DFT results

crystal & symmetry & case & method & result \\
\hline
Li4Ca(BO3)2 & Pnnm & - & diffusion Monte Carlo on cohesion (with LDA's fixed nodes) & E$_{coh}$ (DMC) 5.53 eV/atom \\
PaV$_3$O$_6$ & R3, No. 146 & - & r2SCAN+rVV10 & density 6.98 g/cm^3; ΔE vs. competing phases 49 meV per atom; cohesive energy of the solid 6.82 eV/atom \\
hexagonal Mg$_2$Ni & - & (10$\bar{1}$1)-oriented surface, no spin & r²SCAN & workfunction 3.66 eV \\
AgGa$_2$AsSe$_2$ & I$\bar{4}$m2, No. 119 & - & r2SCAN+rVV10 & volume per atom 23.9 Å³/atom \\